DFT results

Within PBEsol, Cs₃FBr₂ (#164) is found to have a volume of 38.6 Å³/atom. Ag2HgGeS2Te2 (Fmm2) (on the lattice of Ag2HgSnS2Te2) was studied in HSE06 (remark: doubtful), where its calculated smallest direct gap equals 0.546 eV. Within AM05, V₃Zn₆Al₂Ga (#12) is found to have a density of states within about 0.4 eV of the Fermi level of 0.424 states/eV per atom. Within PBEsol, Ge4Si (I4/mmm) is found to have a resistivity from phonons at 300 K (in the basal plane) of 20.69 μΩ cm, a resistivity from phonons at 300 K (along c) of 15.14 μΩ cm, an electron-phonon coupling constant λ of 1.295 and an electrons' mean free path at 300 K of 4.425 nm. Within r2SCAN, Y₂Hf₃TiIr₄ (#21) is found to have a volume of 21.1 Å³/atom. La₂GeCN₄F₂ (#12) was studied in r2SCAN, where its hole mass (harmonic mean over directions) equals 0.837 m_e and its highest zone-centre vibration of the computed cell equals 2015 cm⁻¹. LiCaIrH₆ (#216) was studied in MACE-MPA-0 (machine-learned potential), where its volume equals 9.7 Å³/atom. Within PET-OMat-S (machine-learned potential), MgZn4Se3Te2 (R3m) (+2% biaxial strain in the (0001) plane, other dimensions held) is found to have a lowest optical phonon at the zone centre (negative if imaginary) of 32.57 cm⁻¹. Within HSEsol+SOC, TiHfCN (P4mm) is found to have a volume of 10.7 Å³/atom. Ba₂CaCl₆ (#189) was studied in HSE06, where its calculated smallest direct gap equals 5.476 eV. BaSrPdZn (#160) (keeping the BaSrPdAl lattice) was studied in PBEsol, where its density of states within about 0.2 eV of the Fermi level equals 0.697 states/eV per atom, its Drude plasma energy (mean over directions) equals 2.632 eV, its Drude plasma energy (in the basal plane) equals 2.585 eV, its Drude plasma energy (along c) equals 2.725 eV, its resistivity times mean free path, ρλ (mean over directions) equals 35.88 10⁻¹⁶ Ω m² and its resistivity times mean free path, ρλ (in the basal plane) equals 37.43 10⁻¹⁶ Ω m². CaSiAs₂ (#122) was studied in mBEEF, where its calculated smallest direct gap equals 2.016 eV.